DFT results

Task: estimate the DFT (r2SCAN) result for SnZrBr₆ (tin zirconium bromide) in No. 148.
Answer: calculated VBM–CBM gap 1.96 eV

Task: estimate the HISS result for a free-standing 2D crystal of HfSn₃S₅Se₃ in No. 6 (1 layer).
Answer: calculated VBM–CBM gap 1.36 eV

Task: estimate the hybrid DFT (HSE06) result for Zn2In3MnS8 in R-3m.
Answer: calculated VBM–CBM gap 0.00 eV

Task: estimate the DFT (PBEsol) result for the (110) surface of TiRhAs in F-43m (4.1 Å film).
Answer: calculated VBM–CBM gap 0.22 eV

Q: What does hybrid DFT (HSE06) give for the (110) intermetallic Ag₂In₃ surface in No. 12 (9.0 Å film)?
A: The calculated VBM–CBM gap is 0.00 eV.

Q: What does DFT-LDA give for orthorhombic Cu₂CdGeSe₄?
A: The calculated VBM–CBM gap is 0.00 eV.
In experiments on it, the band gap is 1.2 eV (wurtz-stannite, 300 K, direct).

Task: estimate the BEEF-vdW result for the (110) face of TiTa₂NbC₄ (titanium tantalum niobium carbide) in No. 99 (6.6 Å film).
Answer: calculated VBM–CBM gap 0.00 eV

Task: estimate the r2SCAN+D3(BJ) result for the (11-20) intermetallic Ca₂LaZn₂Ga₂ surface in No. 166 (6.6 Å film).
Answer: calculated VBM–CBM gap 0.00 eV

Task: estimate the HISS result for the (100) surface of NbCuAl in I4mm (8.6 Å film).
Answer: calculated VBM–CBM gap 0.00 eV

Q: What does PBE0 give for ordered Mg₀.₇₅Hg₀.₂₅Se in No. 215?
A: The calculated VBM–CBM gap is 2.93 eV.

Task: estimate the hybrid DFT (HSE06) result for the (0001) intermetallic AuCu₂Sn₄ surface in No. 166 (8.9 Å film).
Answer: calculated VBM–CBM gap 0.00 eV

Q: What does hybrid DFT (HSE06) give for the (100) Sc₅SeS₅ surface in No. 12 (10.9 Å film)?
A: The calculated VBM–CBM gap is 0.00 eV.

Q: What does hybrid DFT (HSE06) give for the (100) face of Cs₂PbBr₄ (cesium lead bromide) in No. 12 (6.2 Å film)?
A: The calculated VBM–CBM gap is 3.94 eV.

Task: estimate the DFT-LDA result for the (001) surface of La4Zn2O in I4/mmm (14.6 Å film).
Answer: calculated VBM–CBM gap 0.00 eV

Task: estimate the HSE12+SOC result for a free-standing 2D crystal of SnPt₃S₄Se₄ in No. 8 (1 layer).
Answer: calculated VBM–CBM gap 2.02 eV

Q: What does hybrid DFT (HSE06) give for the (100) ordered Ga₀.₅Al₀.₅As surface in No. 44 (7.4 Å film)?
A: The calculated VBM–CBM gap is 0.00 eV.